Computed values

Task: estimate the r2SCAN+rVV10 result for a-(HfO2)0.787(Al2O3)0.124(ZrO2)0.09 (remark: a learned potential made the glass; this method failed its lab check; its conductivities tend to be low).
Answer: Allen-Feldman thermal conductivity at 100 K 0.375 W/(m·K), Allen-Feldman thermal conductivity at 150 K 0.533 W/(m·K), Allen-Feldman thermal conductivity at 200 K 0.659 W/(m·K), Allen-Feldman thermal conductivity at 250 K 0.752 W/(m·K), Allen-Feldman thermal conductivity at 400 K 0.908 W/(m·K) and Allen-Feldman thermal conductivity at 500 K 0.957 W/(m·K)

Task: estimate the r2SCAN+rVV10 result for amorphous Si52Y29K13Ca6 oxide (remark: a learned potential made the glass; this method failed its lab check; its conductivities tend to be low).
Answer: Allen-Feldman thermal conductivity at 600 K 0.767 W/(m·K)

Q: What does r2SCAN+rVV10 give for a-(TiO2)0.62(MgO)0.38 (remark: a learned potential made the glass; this method failed its lab check; its conductivities tend to be low)?
A: The Allen-Feldman thermal conductivity at 600 K is 1.54 W/(m·K).

Task: estimate the r2SCAN+rVV10 result for a-(In2O3)0.69(Ga2O3)0.21(Al2O3)0.1 (remark: a learned potential made the glass; this method failed its lab check; its conductivities tend to be low).
Answer: Allen-Feldman thermal conductivity at 600 K 0.856 W/(m·K)

Task: estimate the r2SCAN+rVV10 result for a-(Al2O3)0.312(SiO2)0.347(GeO2)0.264(La2O3)0.076 (remark: a learned potential made the glass; this method failed its lab check; its conductivities tend to be low).
Answer: Allen-Feldman thermal conductivity at 600 K 0.990 W/(m·K)

Task: estimate the r2SCAN+rVV10 result for a-(ZnO)0.765(In2O3)0.148(Ga2O3)0.086 (remark: a learned potential made the glass; this method failed its lab check; its conductivities tend to be low).
Answer: Allen-Feldman thermal conductivity at 600 K 0.866 W/(m·K)

Q: What does r2SCAN+rVV10 give for a-Ge29Si21Te42Se8 (at.%) (remark: a learned potential made the glass; this method failed its lab check; its conductivities tend to be low)?
A: The Allen-Feldman thermal conductivity at 100 K is 0.129 W/(m·K), the Allen-Feldman thermal conductivity at 150 K is 0.136 W/(m·K), the Allen-Feldman thermal conductivity at 200 K is 0.139 W/(m·K), the Allen-Feldman thermal conductivity at 250 K is 0.140 W/(m·K), the Allen-Feldman thermal conductivity at 400 K is 0.142 W/(m·K) and the Allen-Feldman thermal conductivity at 500 K is 0.142 W/(m·K).

Task: estimate the r2SCAN+rVV10 result for amorphous Hf56La44 oxide (remark: a learned potential made the glass; this method failed its lab check; its conductivities tend to be low).
Answer: Allen-Feldman thermal conductivity at 600 K 0.876 W/(m·K)

Task: estimate the r2SCAN+rVV10 result for amorphous In75Zn25 oxide (remark: a learned potential made the glass; this method failed its lab check; its conductivities tend to be low).
Answer: Allen-Feldman thermal conductivity at 600 K 0.897 W/(m·K)

Q: What does r2SCAN+rVV10 give for a-Si0.59Al0.3Zr0.11O1.044N0.538 (remark: a learned potential made the glass; this method failed its lab check; its conductivities tend to be low)?
A: The Allen-Feldman thermal conductivity at 600 K is 1.31 W/(m·K).

Q: What does r2SCAN+rVV10 give for a-C58H37Si5 (2.459 g/cm3) (remark: a learned potential made the glass; the glass is under strong stress; this method failed its lab check; its conductivities tend to be low)?
A: The Allen-Feldman thermal conductivity at 100 K is 0.385 W/(m·K), the Allen-Feldman thermal conductivity at 150 K is 0.659 W/(m·K), the Allen-Feldman thermal conductivity at 200 K is 0.903 W/(m·K), the Allen-Feldman thermal conductivity at 250 K is 1.11 W/(m·K), the Allen-Feldman thermal conductivity at 400 K is 1.54 W/(m·K) and the Allen-Feldman thermal conductivity at 500 K is 1.72 W/(m·K).

Q: What does r2SCAN+rVV10 give for a-(Ta2O5)0.471(SiO2)0.529 (remark: a learned potential made the glass; this method failed its lab check; its conductivities tend to be low)?
A: The Allen-Feldman thermal conductivity at 100 K is 0.328 W/(m·K), the Allen-Feldman thermal conductivity at 150 K is 0.432 W/(m·K), the Allen-Feldman thermal conductivity at 200 K is 0.504 W/(m·K), the Allen-Feldman thermal conductivity at 250 K is 0.558 W/(m·K), the Allen-Feldman thermal conductivity at 400 K is 0.660 W/(m·K) and the Allen-Feldman thermal conductivity at 500 K is 0.697 W/(m·K).

Q: What does r2SCAN+rVV10 give for a-(HfO2)0.81(BaO)0.19 (remark: a learned potential made the glass; this method failed its lab check; its conductivities tend to be low)?
A: The Allen-Feldman thermal conductivity at 600 K is 0.791 W/(m·K).

Q: What does r2SCAN+rVV10 give for a-(Al2O3)0.435(Nb2O5)0.304(TiO2)0.261 (remark: a learned potential made the glass; this method failed its lab check; its conductivities tend to be low)?
A: The Allen-Feldman thermal conductivity at 100 K is 0.466 W/(m·K), the Allen-Feldman thermal conductivity at 150 K is 0.685 W/(m·K), the Allen-Feldman thermal conductivity at 200 K is 0.847 W/(m·K), the Allen-Feldman thermal conductivity at 250 K is 0.965 W/(m·K), the Allen-Feldman thermal conductivity at 400 K is 1.16 W/(m·K) and the Allen-Feldman thermal conductivity at 500 K is 1.23 W/(m·K).

Q: What does r2SCAN+rVV10 give for a-As8Te84Se8 (at.%) (remark: a learned potential made the glass; this method failed its lab check; its conductivities tend to be low)?
A: The Allen-Feldman thermal conductivity at 600 K is 0.146 W/(m·K).

Task: estimate the r2SCAN+rVV10 result for a-Ge23Te40Se37 (at.%) (remark: a learned potential made the glass; this method failed its lab check; its conductivities tend to be low).
Answer: Allen-Feldman thermal conductivity at 600 K 0.124 W/(m·K)